First-principles data

| Crystal | Space group | System | experimental value | Method | Result |
|---|---|---|---|---|---|
| ScZnInO4 | R3m | - | - | LDA | calculated maximum gap around the Fermi energy 1.583 eV; calculated ε(lowest unoccupied) − ε(highest occupied) 1.583 eV |
| paratellurite (TeO2) | - | neutral missing oxygen atom (V(O)), 24-atom simulation cell | undoped TeO2 (α, P41212): optical gap = 3.75 eV | HSE06@PBE | calculated maximum gap around the Fermi energy 2.237 eV; calculated ε(lowest unoccupied) − ε(highest occupied) 2.237 eV |
| NaBiTeSe | P3m1 | lead at the sodium position (Pb(Na)) (5-fold site), site fraction 1/8 | - | HSE06 | calculated maximum gap around the Fermi energy 1.116 eV; calculated ε(lowest unoccupied) − ε(highest occupied) 0.000 eV; total magnetic moment per cell 1 Bohr magnetons; highest spin magnetic moment among all atomic sites 0.114 Bohr magnetons |
| BaCaF2Cl2 | P4mm | selenium at the fluorine position (Se(F)), site fraction 1/8 | - | HSE06@PBE | calculated maximum gap around the Fermi energy 2.897 eV; calculated ε(lowest unoccupied) − ε(highest occupied) 1.670 eV; total magnetic moment per cell 1 Bohr magnetons; highest spin magnetic moment among all atomic sites 0.309 Bohr magnetons |